Calculations on Sn on Hf's site next to Zr on Hf's site in monoclinic HfO2 in P21/c (charge -1, spin 1/2, about C1 symmetry, nucleus: Sn with 6 O at 2.07 to 2.36 Å, part of the defect and with the most spin) with PBEsol on HSE06 geometries (remark: this charge is never the stable one) yield an atomic spin population (Voronoi partitioning) of 0.352 electrons.

Calculations on the band of the bend of CH bonded to two C and Hf (mixed with the C-C stretch of CH bonded to two C and Hf; the highest in wavenumber of 6 such; 2 modes per cell) at the reacting site after the step O-H* + (O)2Hf(C5H5)(NMe2)* → (O)3Hf(C5H5)* + HNMe2 (earlier: HfCp(NMe2)3 binds at O-H and loses NMe2 as HNMe2, then the grafted group loses NMe2 as HNMe2 to another O-H) on amorphous SiO2 slab bearing 4.1 OH per square nanometer of surface (1.5 nm² cell) with DFT (PBEsol) (remark: not checked against measurements; one small patch, and a learned potential made the glass; the product may have lower forms) yield an absolute IR intensity A per cell (E-field perpendicular to the surface) of 0.1 km/mol.